Computed values

We ran r2SCAN on Mo on the Cr site in CCr2LaSi2 [P4/mmm] (1/8 substitution) (remark: doubtful: it includes the strain energy of another functional's geometry) and found that its substitution energy is -1.08 eV.
We ran BLYP on Si on the Ga site in GaGeLaRh2 [I4mm] (1/5 substitution) (remark: doubtful: it includes the strain energy of another functional's geometry) and found that its substitution energy is -0.37 eV.
We ran rVV10 on I on the Te site (site 1 of 3) in Pt2Se3Te3Ti [P3m1] (1/12 substitution) and found that its substitution energy is 0.07 eV.
We ran HSE06 on Sn substituting for Al in InGa2AlP4 [I-4] (1 in 5) (remark: doubtful: it includes the strain energy of another functional's geometry) and found that its substitution energy is 2.68 eV.
We ran SCAN+rVV10 on Se on the Te site (site 2 of 2) in As2PTe3Y6 [P-1] (1/9 substitution) (remark: doubtful: it includes the strain energy of another functional's geometry) and found that its substitution energy is -0.87 eV.
When Br on the S site (next to 1 Ag, 1 In and 2 Sb) in AgInS4Sb [Imma] (1/16 substitution) is calculated with PET-OMAD-S (machine-learned potential), the substitution energy is -0.63 eV.
We ran LDA on Ge on the P site (next to 4 Ga) in ordered In0.25Ga0.75P [Amm2] (1/16 substitution) (remark: doubtful: it includes the strain energy of another functional's geometry) and found that its substitution energy is 1.23 eV.
We ran r²SCAN+SOC on Ag substituting for In (site 1 of 2) in PtPd12In3 [P4/mmm] (1 in 6) (remark: doubtful: it includes the strain energy of another functional's geometry) and found that its substitution energy is 1.85 eV.
We ran HSE06 on Bi on the Co site in cobalt pyrophosphate (Co2P2O7) [C2/m] (1/6 substitution) (remark: doubtful: it includes the strain energy of another functional's geometry) and found that its substitution energy is 3.68 eV.
When Ru substituting for Si in Hf5Si3 [P63/mcm] (1 in 12) is calculated with r2SCAN, the substitution energy is 1.60 eV.
When Te substituting for As in Co3AsO8 [R-3m] (1 in 4) is calculated with r2SCAN (remark: doubtful), the substitution energy is 0.50 eV.
We ran PBEsol on Ge on the Si site in Al6CoSi2 [P31m] (1/12 substitution) and found that its substitution energy is 0.00 eV.
When Zn on the Li site in LiN2V [I-42d] (1/8 substitution) is calculated with MACE-MPA-0+D3(BJ) (machine-learned potential), the substitution energy is 0.67 eV.
When Ti on the Sb site in a sheet of BO3Sb (1/6 substitution) is calculated with SevenNet-l3i5 (machine-learned potential), the substitution energy is -3.53 eV.
When Cu on the Fe site (next to 1 Fe, 7 Ru and 6 V) in Fe3Ru3V2 [R3m] (1/12 substitution) is calculated with PBEsol, the substitution energy is 0.15 eV.
When Ge on the Sc site (8-fold site) in Sc5Si3 [P63/mcm] (1/20 substitution) is calculated with MS-B86bl (remark: doubtful: it includes the strain energy of another functional's geometry), the substitution energy is 1.69 eV.
When Sn on the Ga site (4-fold site) in Ba6Ga5N [R-3c] (1/10 substitution) is calculated with r²SCAN-L (remark: doubtful: it includes the strain energy of another functional's geometry), the substitution energy is -0.31 eV.
When Pb on the Ag site in AgAl3Ba2Zn4 [P-4m2] (1/4 substitution) is calculated with PET-OMat-S (machine-learned potential), the substitution energy is -0.22 eV.
When As on the Bi site (site 3 of 3) in Bi3SbY4 [P2/c] (1/12 substitution) is calculated with r²SCAN+SOC (remark: doubtful: it includes the strain energy of another functional's geometry), the substitution energy is -1.14 eV.
We ran PBEsol on Zn on the Fe site in Al2FeMn [P4/mmm] (1/8 substitution) and found that its substitution energy is 0.80 eV.
We ran r²SCAN+rVV10 on Sb on the Pb site in Ba3O9Pb2Sc [P-3m1] (1/4 substitution) and found that its substitution energy is -4.48 eV.
We ran r2SCAN on Cd on the In site (site 1 of 2) in Cl3InK [R3] (1/8 substitution) (remark: doubtful) and found that its substitution energy is 0.88 eV.
We ran AM05 on Si on the Ge site in AlGeO5Y [Pbam] (1/4 substitution) (remark: doubtful: it includes the strain energy of another functional's geometry) and found that its substitution energy is -2.93 eV.
We ran PBEsol on S substituting for N (next to 6 V) in ZrTi2V2N5 [R-3m] (1 in 20) and found that its substitution energy is 0.91 eV.
When Hf on the Ti site in Au3Ni2Ti3 [P-62m] (1/9 substitution) is calculated with optB88-vdW (remark: doubtful: it includes the strain energy of another functional's geometry), the substitution energy is -0.36 eV.
When Pd substituting for Zn in ilmenite-type ZnGeO3 [R-3] (1 in 8) is calculated with r2SCAN, the substitution energy is 3.45 eV.
When Cl on the F site (site 3 of 3) in CrF5Sr [C2/c] (1/20 substitution) is calculated with SCAN+rVV10 (remark: doubtful: it includes the strain energy of another functional's geometry), the substitution energy is 2.19 eV.
We ran PBEsol on K on the Ra site in HfO6RaSnSr [F-43m] (1/4 substitution) and found that its substitution energy is 4.01 eV.
We ran optB88-vdW on Pt on the Pd site in Al8Pd4Sr [C2/m] (1/8 substitution) (remark: doubtful: it includes the strain energy of another functional's geometry) and found that its substitution energy is -0.54 eV.
We ran PBEsol on Cu on the Cd site in NaCl-type cadmium selenide (1/16 substitution) and found that its substitution energy is 1.23 eV.
We ran r²SCAN-L on Cs substituting for Ba in BaW2O6 [C2/m] (1 in 4) (remark: doubtful: it includes the strain energy of another functional's geometry) and found that its substitution energy is 4.38 eV.
We ran optB86b-vdW on Al on the Si site (site 4 of 9) in GeSi9Sn2 [Pmm2] (1/36 substitution) (remark: doubtful: it includes the strain energy of another functional's geometry) and found that its substitution energy is 0.43 eV.